Ca8Mg3Zn3 [Amm2] was studied in GAM (remark: doubtful: it includes the strain energy of another functional's geometry), where its energy of mixing from Ca4Mg3 and Ca4Zn3 in the I4/mmm structure equals -6.516 meV/atom.